DFT results

Task: estimate the DFT-r2SCAN result for La3Ag4Al4 (Immm).
Answer: La 5d orbital occupancy per atom 2.1, band center ε_5d − E_F of occupied La states -1.85 eV, La 4f orbital occupancy per atom 0.1, band center ε_4f − E_F of occupied La states -1.41 eV, Ag 4d orbital occupancy per atom 9.7 and band center ε_4d − E_F of occupied Ag states -5.29 eV

Q: What does DFT-r2SCAN give for Rh2MnSi (P4/mmm)?
A: The DOS at the Fermi level is 0.19 per eV per atom.

Q: What does DFT-r2SCAN give for Mg4Sn (Imma)?
A: The optical dielectric constant (real part, 633 nm) is -30 and the absorptive part ε_2 of the complex permittivity for 633 nm light is 25.

Task: estimate the DFT-r2SCAN result for La2YPt2 (P4/mbm).
Answer: interband part of Im ε(ω) at a photon energy of 3 eV 11 and interband part of Im ε(ω) at a photon energy of 5 eV 8.0